At the PBE+D3(BJ) level, a two-dimensional (2D) nanosheet of Ge1 S1 Se1 (two monolayers stacked with a 180° twist, sulfur above sulfur) shows a lattice parameter a of 3.500 Å, a nearest-neighbor distance averaged over all atoms of 2.480 Å, a vertical height h between the lowest and highest atoms of 8.822 Å and an interlayer separation d (center to center) of 5.897 Å.
At the PBE level, Co1 Cu1 (P-3m1) shows a lattice parameter a of 2.518 Å, a lattice parameter c of 8.327 Å, a ρ of 8.897 g/cm3, a nearest-neighbor distance averaged over all atoms of 2.467 Å and a mean Co–neighbor distance (12 nearest neighbors) of 2.507 Å.
According to PBE+D3(BJ), a two-dimensional (2D) nanosheet of In1 Sb1 Te3 (parallel bilayer, Te-on-Sb stacking) has a lattice parameter a of 4.247 Å, a nearest-neighbor distance averaged over all atoms of 2.978 Å, a vertical height h between the lowest and highest atoms of 17.15 Å and an interlayer separation d (center to center) of 10.01 Å.
According to PBE+D3(BJ), a two-dimensional (2D) nanosheet of gallium monotelluride (bilayer, parallel stacking, Te over Te) has a lattice parameter a of 4.070 Å, a nearest-neighbor distance averaged over all atoms of 2.564 Å, a vertical height h between the lowest and highest atoms of 14.13 Å and an interlayer separation d (center to center) of 9.107 Å.
At the PBE+D3(BJ) level, a sheet of Hf2N2IBr (two layers, parallel, I over Hf) shows a lattice parameter a of 3.639 Å, a nearest-neighbor distance averaged over all atoms of 2.414 Å, a vertical height h between the lowest and highest atoms of 16.81 Å and an interlayer separation d (center to center) of 10.08 Å.
According to PBE+D3(BJ), a two-dimensional (2D) nanosheet of stannic sulfide (two monolayers stacked with a 180° twist, sulfur above sulfur) has a lattice parameter a of 3.654 Å, a nearest-neighbor distance averaged over all atoms of 2.579 Å, a vertical height h between the lowest and highest atoms of 9.583 Å and an interlayer separation d (center to center) of 6.615 Å.
At the PBE+D3(BJ) level, a two-dimensional (2D) nanosheet of niobium(IV) sulfide (two monolayers stacked with a 180° twist, sulfur over hollow sites) shows a lattice parameter a of 3.303 Å, a nearest-neighbor distance averaged over all atoms of 2.465 Å, a vertical height h between the lowest and highest atoms of 8.938 Å and an interlayer separation d (center to center) of 5.799 Å.
According to PBE+D3(BJ), a sheet of NbSSe (two layers, parallel, Se over Nb) has a lattice parameter a of 3.364 Å, a nearest-neighbor distance averaged over all atoms of 2.509 Å, a vertical height h between the lowest and highest atoms of 9.364 Å and an interlayer separation d (center to center) of 6.116 Å.
At the PBE+D3(BJ) level, a two-dimensional (2D) nanosheet of As1 Br1 V1 shows a lattice parameter a of 3.310 Å, a nearest-neighbor distance averaged over all atoms of 2.519 Å and a vertical height h between the lowest and highest atoms of 3.321 Å.
According to PBE+D3(BJ), a sheet of BiSbSe2Te (two layers, turned 180°, Se over Sb) has a lattice parameter a of 4.141 Å, a nearest-neighbor distance averaged over all atoms of 2.897 Å, a vertical height h between the lowest and highest atoms of 17.06 Å and an interlayer separation d (center to center) of 9.824 Å.
According to PBE, TiRuNiAl (P4mm) has a lattice parameter a of 3.072 Å, a lattice parameter c of 5.752 Å, a ρ of 7.174 g/cm3, a nearest-neighbor distance averaged over all atoms of 2.582 Å and a mean Ru–neighbor distance (14 nearest neighbors) of 2.785 Å.
At the PBEsol level, Cr1 N3 Nb1 Ti1 (P-3m1) shows a lattice parameter a of 3.006 Å, a lattice parameter c of 14.49 Å, a ρ of 6.879 g/cm3, a nearest-neighbor distance averaged over all atoms of 2.088 Å and a mean Nb–neighbor distance (6 nearest neighbors) of 2.175 Å.